r²SCAN+rVV10 run on otherwise adsorbate-free Si(001)-(2×1) capped by one monolayer of Ge, reaction B(C2H5)2* → BC2H5* + H* + C2H4(g) (β-hydride elimination; the group's β H atom goes to a surface Ge atom that is three or more bonds from its site) at the two atoms of one dimer (Ge-B(C2H5)2 and Ge-H), A = 2.36 nm² per surface cell (remark: the saddle covers only part of the step) finished: transition-state interatomic distance of the H–Ge bond made in the reaction = 1.62 Å, TS bond length of the C–H bond that is cleaved = 1.71 Å, R(B-C) in the transition-state geometry, shorter of the two bonds broken = 1.57 Å, transition-state interatomic distance of the B–C bond broken in the reaction, larger of two values = 2.09 Å, lower bound on the imaginary frequency of the transition state = 812 cm-1